Relaxed structures from a DFT study of MoOCl3 adsorbed on Mo(110) precovered with 10.7 NH per nm²

They can include metastable forms and reference structures, such as a clean host or a free molecule. Learned potentials proposed many of the starting structures, and made any amorphous part.

A slab (Cl3H12Mo65N12O), relaxed in rev-vdW-DF2 with the first 32 atoms held:
93
Lattice="10.9074 0 0 -3.6358 10.2836 0 0 0 27.5" pbc="T T F"
Mo 0 0 6
Mo 2.727 0 6
Mo 5.454 0 6
Mo 8.181 0 6
Mo -0.909 2.571 6
Mo 1.818 2.571 6
Mo 4.545 2.571 6
Mo 7.272 2.571 6
Mo -1.818 5.142 6
Mo 0.909 5.142 6
Mo 3.636 5.142 6
Mo 6.363 5.142 6
Mo -2.727 7.713 6
Mo 0 7.713 6
Mo 2.727 7.713 6
Mo 5.454 7.713 6
Mo 0.909 1.285 8.226
Mo 3.636 1.285 8.226
Mo 6.363 1.285 8.226
Mo 9.089 1.285 8.226
Mo 0 3.856 8.226
Mo 2.727 3.856 8.226
Mo 5.454 3.856 8.226
Mo 8.181 3.856 8.226
Mo -0.909 6.427 8.226
Mo 1.818 6.427 8.226
Mo 4.545 6.427 8.226
Mo 7.272 6.427 8.226
Mo -1.818 8.998 8.226
Mo 0.909 8.998 8.226
Mo 3.636 8.998 8.226
Mo 6.363 8.998 8.226
Mo 2.655 0.001 10.444
Mo 1.802 2.586 10.448
Mo 4.493 2.588 10.444
Mo -2.72 7.719 10.448
Mo -0.015 7.728 10.439
Mo 2.724 7.718 10.434
Mo 4.463 10.272 10.44
Mo 7.201 10.277 10.434
Mo 7.221 2.598 10.473
Mo 9.964 2.603 10.49
Mo -1.772 5.138 10.54
Mo 0.956 5.138 10.487
Mo 3.682 5.139 10.476
Mo 6.405 5.133 10.472
Mo 5.452 7.708 10.456
Mo 1.741 10.273 10.451
Mo 0.523 1.233 12.639
Mo 8.68 1.238 12.641
Mo 1.936 6.57 12.61
Mo 3.23 1.275 12.667
Mo 5.928 1.288 12.658
Mo -0.786 6.494 12.744
Mo 4.64 6.546 12.658
Mo 7.362 6.524 12.735
Mo 6.222 9.071 12.745
Mo 0.453 3.887 12.838
Mo 5.928 3.958 12.792
Mo -1.932 9.016 12.774
Mo 0.773 9.097 12.771
Mo 3.482 9.077 12.771
Mo 8.651 3.908 12.945
Mo 3.149 3.971 12.858
N 7.313 2.433 13.718
N 10.049 2.398 13.737
N 1.847 2.505 13.741
N 4.574 2.594 13.753
N 6.01 7.404 13.944
N -0.85 4.922 14.036
N 7.26 4.964 14.041
N -2.133 7.379 13.996
O 3.365 7.353 14.009
N -3.286 9.962 13.992
N -0.565 10.003 14.015
N 2.158 10.024 14.003
N 4.884 9.981 13.998
H 7.254 2.45 14.747
H -0.815 2.392 14.767
H 1.84 2.485 14.772
H 4.582 2.562 14.785
Cl 0.745 7.208 14.827
Mo 2.75 5.579 14.862
H -2.177 7.335 15.022
H 5.878 7.347 14.961
H -3.329 9.995 15.017
H -0.591 10.022 15.042
H 2.105 10.037 15.028
H 4.837 9.988 15.024
H -0.81 5.023 15.059
H 7.141 5.088 15.055
Cl 4.707 5.242 16.125
Cl 1.556 4.241 16.408

A slab (Cl3H12Mo65N12O), relaxed in rev-vdW-DF2 with the first 32 atoms held:
93
Lattice="10.9074 0 0 -3.6358 10.2836 0 0 0 27.5" pbc="T T F"
Mo 0 0 6
Mo 2.727 0 6
Mo 5.454 0 6
Mo 8.181 0 6
Mo -0.909 2.571 6
Mo 1.818 2.571 6
Mo 4.545 2.571 6
Mo 7.272 2.571 6
Mo -1.818 5.142 6
Mo 0.909 5.142 6
Mo 3.636 5.142 6
Mo 6.363 5.142 6
Mo -2.727 7.713 6
Mo 0 7.713 6
Mo 2.727 7.713 6
Mo 5.454 7.713 6
Mo 0.909 1.285 8.226
Mo 3.636 1.285 8.226
Mo 6.363 1.285 8.226
Mo 9.089 1.285 8.226
Mo 0 3.856 8.226
Mo 2.727 3.856 8.226
Mo 5.454 3.856 8.226
Mo 8.181 3.856 8.226
Mo -0.909 6.427 8.226
Mo 1.818 6.427 8.226
Mo 4.545 6.427 8.226
Mo 7.272 6.427 8.226
Mo -1.818 8.998 8.226
Mo 0.909 8.998 8.226
Mo 3.636 8.998 8.226
Mo 6.363 8.998 8.226
Mo 8.162 0.041 10.444
Mo 1.833 2.497 10.445
Mo -0.895 2.602 10.403
Mo 0.928 5.083 10.445
Mo 0.021 7.643 10.435
Mo -2.717 7.706 10.439
Mo -0.89 10.215 10.424
Mo -3.623 10.275 10.412
Mo 1.832 10.256 10.428
Mo 4.585 2.53 10.485
Mo 7.238 2.621 10.484
Mo 3.679 5.114 10.486
Mo 9.082 5.138 10.48
Mo 6.357 5.158 10.549
Mo 2.776 7.703 10.479
Mo 5.445 7.737 10.532
Mo 9.164 1.399 12.528
Mo 3.751 0.899 12.642
Mo 2.842 3.497 12.641
Mo 0.988 8.653 12.634
Mo 0.984 1.235 12.699
Mo 1.921 6.057 12.658
Mo -1.781 8.925 12.73
Mo 6.363 9.125 12.668
Mo 6.29 1.788 12.842
Mo 0.122 3.776 12.79
Mo 8.3 3.956 12.837
Mo -0.81 6.337 12.761
Mo 7.354 6.551 12.753
Mo 3.513 9.442 12.763
Mo 5.357 4.373 12.948
Mo 4.433 6.948 12.972
N 5.408 0.056 13.724
N 4.404 2.591 13.72
N 2.583 7.75 13.726
N 3.483 5.16 13.783
N 2.273 0.268 13.947
N 1.457 2.798 13.974
N 0.531 5.4 14.011
N 8.628 5.643 14.025
N -0.435 7.987 13.973
N 7.64 8.221 13.95
N 6.787 3.395 14.058
N 5.892 6.023 14.076
O 4.951 8.787 14.173
Mo 9.059 0.421 14.693
H 4.417 2.555 14.75
H 5.412 0.057 14.758
H 3.433 5.128 14.812
H 2.578 7.818 14.755
Cl 9.545 3.007 14.909
H 2.228 0.259 14.974
H 1.487 2.707 14.998
H 0.552 5.364 15.037
H -0.416 7.977 15
H 7.592 8.274 14.976
H 6.893 3.298 15.077
H 8.639 5.637 15.052
H 5.987 6.074 15.098
Cl 10.834 0.124 16.243
Cl 7.197 0.723 16.203

A slab (Cl3H12Mo65N12O), relaxed in rev-vdW-DF2 with the first 32 atoms held:
93
Lattice="10.9074 0 0 -3.6358 10.2836 0 0 0 27.5" pbc="T T F"
Mo 0 0 6
Mo 2.727 0 6
Mo 5.454 0 6
Mo 8.181 0 6
Mo -0.909 2.571 6
Mo 1.818 2.571 6
Mo 4.545 2.571 6
Mo 7.272 2.571 6
Mo -1.818 5.142 6
Mo 0.909 5.142 6
Mo 3.636 5.142 6
Mo 6.363 5.142 6
Mo -2.727 7.713 6
Mo 0 7.713 6
Mo 2.727 7.713 6
Mo 5.454 7.713 6
Mo 0.909 1.285 8.226
Mo 3.636 1.285 8.226
Mo 6.363 1.285 8.226
Mo 9.089 1.285 8.226
Mo 0 3.856 8.226
Mo 2.727 3.856 8.226
Mo 5.454 3.856 8.226
Mo 8.181 3.856 8.226
Mo -0.909 6.427 8.226
Mo 1.818 6.427 8.226
Mo 4.545 6.427 8.226
Mo 7.272 6.427 8.226
Mo -1.818 8.998 8.226
Mo 0.909 8.998 8.226
Mo 3.636 8.998 8.226
Mo 6.363 8.998 8.226
Mo 5.434 0.023 10.448
Mo 10.882 0.032 10.424
Mo 8.148 0.066 10.433
Mo 4.538 2.582 10.44
Mo 7.254 2.631 10.444
Mo 9.981 2.577 10.436
Mo 5.439 7.788 10.44
Mo -0.865 10.242 10.396
Mo 1.824 2.517 10.474
Mo -1.804 5.136 10.483
Mo 3.586 5.154 10.505
Mo 6.35 5.215 10.452
Mo 0.015 7.657 10.503
Mo 2.675 7.747 10.496
Mo 8.179 7.694 10.451
Mo 0.914 5.122 10.553
Mo -1.857 8.992 12.473
Mo 0.947 1.166 12.621
Mo 3.736 0.935 12.699
Mo 9.05 1.34 12.74
Mo 6.245 1.681 12.676
Mo 2.846 3.526 12.732
Mo 5.372 4.252 12.661
Mo 4.404 6.847 12.665
Mo 6.254 9.024 12.678
Mo 3.487 9.424 12.676
Mo -0.011 3.663 12.778
Mo 8.102 3.926 12.754
Mo 0.958 8.519 12.839
Mo 1.84 5.968 12.95
Mo -1.075 6.268 12.907
Mo 7.206 6.538 12.857
N 4.564 2.59 13.744
N 3.788 5.19 13.74
N 2.807 7.73 13.743
N 1.784 10.272 13.736
N -0.342 1.976 13.966
N 7.712 2.289 13.986
N -1.309 4.556 14.025
N 6.746 4.859 14.008
N 5.826 7.474 14.004
N 5.008 10.007 13.969
N 1.432 4.255 14.09
N 0.289 7.071 14.261
O 8.528 6.709 14.519
Cl 2.28 0.644 14.758
H 4.579 2.557 14.774
H 3.783 5.141 14.768
H 2.805 7.782 14.774
Mo -1.363 8.291 14.811
H 1.75 10.267 14.771
H -0.284 1.918 14.989
H 7.713 2.316 15.012
H -1.358 4.611 15.049
H 6.785 4.945 15.03
H 5.861 7.609 15.024
H 5.048 9.979 14.995
H 1.376 4.212 15.116
H 0.699 6.821 15.174
Cl 7.737 8.838 16.317
Cl 0.305 8.932 16.503

A slab (Cl3H12Mo65N12O), relaxed in rev-vdW-DF2 with the first 32 atoms held:
93
Lattice="10.9074 0 0 -3.6358 10.2836 0 0 0 27.5" pbc="T T F"
Mo 0 0 6
Mo 2.727 0 6
Mo 5.454 0 6
Mo 8.181 0 6
Mo -0.909 2.571 6
Mo 1.818 2.571 6
Mo 4.545 2.571 6
Mo 7.272 2.571 6
Mo -1.818 5.142 6
Mo 0.909 5.142 6
Mo 3.636 5.142 6
Mo 6.363 5.142 6
Mo -2.727 7.713 6
Mo 0 7.713 6
Mo 2.727 7.713 6
Mo 5.454 7.713 6
Mo 0.909 1.285 8.226
Mo 3.636 1.285 8.226
Mo 6.363 1.285 8.226
Mo 9.089 1.285 8.226
Mo 0 3.856 8.226
Mo 2.727 3.856 8.226
Mo 5.454 3.856 8.226
Mo 8.181 3.856 8.226
Mo -0.909 6.427 8.226
Mo 1.818 6.427 8.226
Mo 4.545 6.427 8.226
Mo 7.272 6.427 8.226
Mo -1.818 8.998 8.226
Mo 0.909 8.998 8.226
Mo 3.636 8.998 8.226
Mo 6.363 8.998 8.226
Mo 0.07 0 10.428
Mo 5.516 -0.001 10.425
Mo 8.249 0.019 10.418
Mo 1.831 2.551 10.444
Mo 4.545 2.562 10.449
Mo 0.862 5.146 10.449
Mo 0.019 7.707 10.415
Mo -0.839 10.28 10.423
Mo 7.289 2.567 10.473
Mo 9.994 2.573 10.464
Mo 3.595 5.138 10.545
Mo 9.02 5.154 10.486
Mo -2.679 7.691 10.461
Mo 2.757 7.671 10.491
Mo 5.511 7.7 10.475
Mo 6.324 5.143 10.561
Mo 1.038 1.29 12.633
Mo -0.083 3.812 12.57
Mo 1.247 9.033 12.634
Mo 4.001 8.997 12.602
Mo 6.744 8.999 12.63
Mo 6.473 1.211 12.72
Mo 3.753 1.253 12.74
Mo 1.363 6.409 12.744
Mo -1.446 9.044 12.652
Mo 9.213 1.153 12.802
Mo 8.184 3.643 12.841
Mo 5.352 3.715 12.768
Mo 2.595 3.787 12.767
Mo -1.376 6.305 12.799
Mo 6.769 6.294 12.941
Mo 4.023 6.318 12.981
N -0.073 7.708 13.742
N 5.38 7.814 13.7
N 8.116 7.8 13.687
N 2.648 7.868 13.726
N 2.314 0.354 13.943
N 5.074 0.301 13.973
N 7.76 0.254 13.957
N 6.69 2.818 14.003
O 1.09 2.859 13.983
N 3.905 2.868 14.01
N 8.184 5.263 14.028
N 2.554 5.328 14.082
N 5.412 5.272 14.108
H -2.76 7.815 14.719
H 5.412 7.885 14.728
Mo -0.777 2.552 14.786
H -0.085 7.734 14.774
H 2.596 7.879 14.755
Cl 10.41 0.063 14.959
H 5.134 0.31 14.997
H 7.778 0.294 14.984
H 2.294 0.403 14.968
H 6.733 2.741 15.027
H 3.92 2.876 15.037
H 5.473 5.096 15.119
H 2.472 5.186 15.097
H 8.285 5.226 15.051
Cl -0.358 4.729 15.81
Cl 8.52 2.227 16.495

A slab (Cl3H12Mo65N12O, net moment 1.8 μB), relaxed in rev-vdW-DF2 with the first 32 atoms held:
93
Lattice="10.9074 0 0 -3.6358 10.2836 0 0 0 27.5" pbc="T T F"
Mo 0 0 6
Mo 2.727 0 6
Mo 5.454 0 6
Mo 8.181 0 6
Mo -0.909 2.571 6
Mo 1.818 2.571 6
Mo 4.545 2.571 6
Mo 7.272 2.571 6
Mo -1.818 5.142 6
Mo 0.909 5.142 6
Mo 3.636 5.142 6
Mo 6.363 5.142 6
Mo -2.727 7.713 6
Mo 0 7.713 6
Mo 2.727 7.713 6
Mo 5.454 7.713 6
Mo 0.909 1.285 8.226
Mo 3.636 1.285 8.226
Mo 6.363 1.285 8.226
Mo 9.089 1.285 8.226
Mo 0 3.856 8.226
Mo 2.727 3.856 8.226
Mo 5.454 3.856 8.226
Mo 8.181 3.856 8.226
Mo -0.909 6.427 8.226
Mo 1.818 6.427 8.226
Mo 4.545 6.427 8.226
Mo 7.272 6.427 8.226
Mo -1.818 8.998 8.226
Mo 0.909 8.998 8.226
Mo 3.636 8.998 8.226
Mo 6.363 8.998 8.226
Mo 1.827 2.527 10.442
Mo 0.919 5.1 10.443
Mo 0.009 7.671 10.444
Mo -0.901 10.241 10.443
Mo 0.004 0.014 10.489
Mo 5.412 0.018 10.46
Mo 8.153 0.073 10.453
Mo -0.905 2.587 10.483
Mo 4.503 2.591 10.458
Mo 7.243 2.646 10.45
Mo -1.815 5.16 10.484
Mo 3.596 5.161 10.46
Mo 6.333 5.22 10.454
Mo -2.725 7.729 10.49
Mo 2.687 7.73 10.463
Mo 5.425 7.788 10.459
Mo 3.671 0.911 12.706
Mo 0.918 1.078 12.727
Mo 8.997 1.368 12.745
Mo 6.225 1.7 12.677
Mo 2.764 3.484 12.705
Mo 0.011 3.649 12.722
Mo 8.088 3.944 12.742
Mo 5.319 4.272 12.679
Mo 1.856 6.054 12.71
Mo -0.897 6.22 12.727
Mo 4.41 6.844 12.691
Mo 0.944 8.623 12.708
Mo -1.808 8.79 12.729
Mo 3.499 9.414 12.682
Mo 7.177 6.514 12.766
Mo 6.267 9.083 12.769
N 5.41 0.016 13.711
N 4.504 2.583 13.709
N 3.599 5.153 13.725
N 2.688 7.73 13.728
N -0.353 2.069 13.98
N 7.68 2.326 13.982
N -1.258 4.634 13.976
N 6.774 4.89 13.999
N -2.163 7.205 13.99
N 5.857 7.464 14.023
N -3.073 9.781 13.991
N 4.946 10.045 14.007
H 5.464 0.028 14.744
H 4.549 2.596 14.743
H 3.644 5.115 14.755
H 2.712 7.73 14.759
H -0.479 2.1 14.999
H 7.693 2.361 15.008
H -1.381 4.612 14.996
H 6.716 4.861 15.026
H -2.246 7.208 15.012
H 5.83 7.478 15.05
H -3.162 9.803 15.012
H 4.862 10.101 15.03
Cl 6.595 0.324 16.893
Cl 5.134 3.734 16.859
Cl 8.747 3.23 17.111
Mo 6.721 2.407 17.99
O 6.598 2.368 19.657

A slab (H12Mo64N12), relaxed in rev-vdW-DF2 with the first 32 atoms held:
88
Lattice="10.9074 0 0 -3.6358 10.2836 0 0 0 27.5" pbc="T T F"
Mo 0 0 6
Mo 2.727 0 6
Mo 5.454 0 6
Mo 8.181 0 6
Mo -0.909 2.571 6
Mo 1.818 2.571 6
Mo 4.545 2.571 6
Mo 7.272 2.571 6
Mo -1.818 5.142 6
Mo 0.909 5.142 6
Mo 3.636 5.142 6
Mo 6.363 5.142 6
Mo -2.727 7.713 6
Mo 0 7.713 6
Mo 2.727 7.713 6
Mo 5.454 7.713 6
Mo 0.909 1.285 8.226
Mo 3.636 1.285 8.226
Mo 6.363 1.285 8.226
Mo 9.089 1.285 8.226
Mo 0 3.856 8.226
Mo 2.727 3.856 8.226
Mo 5.454 3.856 8.226
Mo 8.181 3.856 8.226
Mo -0.909 6.427 8.226
Mo 1.818 6.427 8.226
Mo 4.545 6.427 8.226
Mo 7.272 6.427 8.226
Mo -1.818 8.998 8.226
Mo 0.909 8.998 8.226
Mo 3.636 8.998 8.226
Mo 6.363 8.998 8.226
Mo 2.654 0 10.444
Mo 1.809 2.584 10.449
Mo 4.504 2.58 10.442
Mo 3.695 5.132 10.429
Mo -0.032 7.735 10.409
Mo 2.705 7.701 10.448
Mo 4.466 10.272 10.435
Mo 7.201 10.28 10.442
Mo 7.227 2.612 10.492
Mo 9.982 2.611 10.499
Mo 6.409 5.147 10.497
Mo 0.966 5.152 10.468
Mo 5.436 7.7 10.475
Mo 8.172 7.723 10.453
Mo 1.736 10.27 10.454
Mo -1.771 5.148 10.559
Mo 1.941 6.492 12.548
Mo 8.685 1.262 12.643
Mo 0.535 1.227 12.673
Mo 3.224 1.268 12.679
Mo 5.918 1.299 12.663
Mo 3.138 3.939 12.719
Mo -0.775 6.477 12.701
Mo 4.554 6.566 12.661
Mo 0.836 9.029 12.706
Mo 3.521 9.103 12.719
Mo 0.415 3.865 12.758
Mo 5.907 3.985 12.803
Mo 7.334 6.539 12.769
Mo -1.906 9 12.771
Mo 6.245 9.079 12.764
Mo 8.639 3.942 12.966
N 7.302 2.45 13.716
N 10.034 2.411 13.749
N 4.556 2.615 13.748
N 1.85 2.577 13.76
N -2.075 7.363 13.999
N 5.907 7.393 13.977
N -3.256 9.948 14.022
N -0.499 9.935 13.98
N 2.175 9.959 13.978
N 4.88 9.985 13.994
N -0.745 4.983 14.061
N 7.232 4.98 14.094
H 7.252 2.473 14.745
H -0.824 2.413 14.779
H 1.899 2.537 14.79
H 4.531 2.563 14.779
H -2.101 7.313 15.025
H 5.848 7.424 15.001
H -3.282 9.957 15.048
H -0.502 9.951 15.007
H 2.133 10.01 15.002
H 4.819 10.021 15.018
H -0.804 5.086 15.082
H 7.168 5.132 15.11
